First-principles data

- B1 scandium phosphide, Hf atom occupying a Sc lattice site (Hf_{Sc}), site fraction 1/16: r2SCAN unit cell dimension a 5.314 Å, mean dopant–neighbour distance over the 6 closest atoms 2.631 Å, change in cell volume per atom -0.653 %
- rocksalt barium telluride: PBE unit cell dimension a 7.073 Å, ρ_calc 4.972 g/cm3, mean nearest-neighbour (NN) spacing 3.537 Å, shortest interatomic distance d_min 3.537 Å; vs measured: a = 6.999 Å (NaCl (B1) type), density = 5.13 g/cm³ (298 K)
- AlB4N5 (space group R3m): PBE unit cell dimension a 2.681 Å, unit-cell edge length c 33.03 Å
- In3Ga3P4As2 (space group P3m1, trigonal), Se atom occupying an As lattice site (Se_{As}) (next to 4 In), site fraction 1/6: PBE unit cell dimension a 4.101 Å, unit-cell edge length c 20.40 Å, mean dopant–neighbour distance over the 4 closest atoms 2.723 Å, change in cell volume per atom 0.722 %